We ran r2SCAN on BaCo2Al9 (P6/mmm) and found that its density is 3.89 g/cm³, its energy above competing phases is -61 meV/atom, its cohesive energy is 4.07 eV/atom and its states at Fermi level is 0.13 per eV per atom.

We ran r2SCAN on a (001)-oriented DyMnSi surface (Pnma) and found that its work function is 2.90 eV.

When PbS2O6F2 (P-3) is calculated with HSE06, the calculated least direct gap is 5.83 eV.

We ran optB86b-vdW on ZrCl (P-3m1) and found that its exfoliation energy is 20.8 meV/Å².

We ran r²SCAN+rVV10 on AlSb (F-43m) and found that its density is 4.23 g/cm³, its energy above competing phases is -238 meV/atom and its cohesive energy is 3.51 eV/atom. Experimentally, it has a density of 4.26 g/cm³ (300 K) and a cohesive energy of 652 kJ/mol, or 3.38 eV per atom (heats of formation).

We ran r²SCAN ΔSCF with a full core hole on the Cl–Si–O–Si–H dimer structure and found that its O 1s shift is -0.81 eV and its Si 2p shift of the left atom is 1.69 eV.

We ran PBE on a (001)-oriented BaY4In5 surface (P4/mmm) and found that its work function is 2.01 eV.

When WS2 with 17% WSe2, doped with 10^20.58 cm⁻³ Nb, grown at 1100 °C with anion share 0.9 is calculated with HSE06 defect energies with mass action, the log10 of the holes per cm³ is 20.58 and the supersaturation is -0.0626 eV.

When Rh3In4Ge3 (R-3m) is calculated with r2SCAN, the energy of formation is -0.39 eV per atom.

When ZrNBr (Pmmn) is calculated with r²SCAN+D4, the density is 4.69 g/cm³ and the energy above competing phases is 33 meV/atom.

When Si: silicon with 3 Si removed, in charge state −1, structure de127c is calculated with r2SCAN, the energy from the start is -1.35 eV.

When c-GaN with 10^16 cm⁻³ of Mg incorporated during growth (1000 °C, anion share 0.8, 10^−1 bar hydrogen) and a subsequent anneal at 800 °C is calculated with VASP (PBEsol with hybrid band edges) (remark: hydrogen from H2 or its compound with the anion, whichever gives it the lower chemical potential), the acceptor level is 0.127 eV.

When sulvanite-type Cu3VTe4 (P-43m) is calculated with r²SCAN+rVV10, the energy of formation is -0.28 eV per atom.

We ran r2SCAN on Pr2Ni2In (P4/mbm) and found that its volume is 22.0 Å³ per atom.

We ran r2SCAN on FeB-type YbCu and found that its calculated band gap is 0.00 eV.

When TaOF3 (Immm) is calculated with r2SCAN, the net moment is 0.00 μB per atom.